When Cd replacing In (CdIn) in Cu3Au-type InPt3 (1 of 8 replaced) is calculated with LAK, the density of states N(E) averaged over approximately EF ± 0.4 eV is 0.643 states/eV per atom.
When the (010) face of α-Bi2O3 (P2_1/c) (film thickness 4.0 Å) is calculated with rSCAN, the calculated minimum direct band gap is 3.522 eV. In experiments on bulk Bi2O3 (β, tetragonal, P-421c), the band gap is 2.58 eV.
When the (11-20) face of Hf2CN (R-3m) (film thickness 9.7 Å) is calculated with DFT (PBE) (remark: doubtful: it includes the strain energy of another functional's geometry), the surface formation energy is 3.35 J/m^2.
When the (110) face of Rb2SiF6 (Fm-3m) (film thickness 12.2 Å) is calculated with DFT (r2SCAN), the surface formation energy is 0.21 J/m^2.
We ran DFT (PBE) on a freestanding sheet of ZrSeTe and found that its work function φ is 4.91 eV.
When zirconium titanium nitride (ZrTiN2) (C2/m) is calculated with DFT (PBE), the a is 13.70 angstrom, the b lattice parameter is 3.132 angstrom, the cell parameter along the c axis is 6.267 angstrom, the density ρ is 6.362 g/cm3, the mean nearest-neighbour distance is 2.171 angstrom and the conventional unit-cell parameter β is 103.3 deg.
When Bi replacing Sn (BiSn) in tin sulfide (SnS2) (I4_1/amd) (1 of 8 replaced) is calculated with DFT (PBE), the a is 7.498 angstrom, the cell parameter along the c axis is 10.64 angstrom, the average bond length at the dopant site (6 nearest neighbors) is 2.758 angstrom and the lattice volume change on a per-atom basis is 2.010 %.
When the Sr-Al-Ga compound SrAl2Ga2 (I4/mmm) is calculated with DFT (PBE), the volume per atom is 21.7 A^3/atom.